DFT results

| compound | symmetry | system | functional | H adsorption energy at an anion site [eV] |
|---|---|---|---|---|
| Pb2MnO4 | P42/mbc | (110) surface, on: anion | r²SCAN | -0.97 |
| Ba₂MgO₆U | Fm3̄m, cubic | (100)-oriented surface, on: anion | r²SCAN | -0.42 |
| Ni7O8 | Fm-3m | (100) surface, on: anion | r2SCAN+U | -1.70 |
| ZnCo2O4 | Fd-3m | (311) surface, on: anion | r2SCAN+U | -2.17 |
| BiInSn<sub>2</sub>O<sub>8</sub> (010) surface | No. 71 | on: anion | r²SCAN | -1.82 |
| beta′-MoO3 | P21/c | (001) surface, on: anion | r²SCAN | -0.72 |
| Ba<sub>2</sub>Ti<sub>13</sub>O<sub>22</sub> (010) surface | No. 9 | - | r2SCAN+U | 0.10 |
| Fe<sub>2</sub>TeO<sub>6</sub> (110) surface | No. 136 | on: anion | r²SCAN | -1.85 |
| Sr<sub>3</sub>MoO<sub>6</sub> (100) surface | No. 14 | on: anion | r²SCAN | -0.94 |
| MnTi<sub>6</sub>SnO<sub>16</sub> (100) surface | No. 35 | on: anion | r2SCAN+U | -2.87 |
| HgMn<sub>6</sub>O<sub>13</sub> (001) surface | No. 2 | on: anion, u: Mn 0.5 | r2SCAN+U with 0.5 eV on Mn | -0.93 |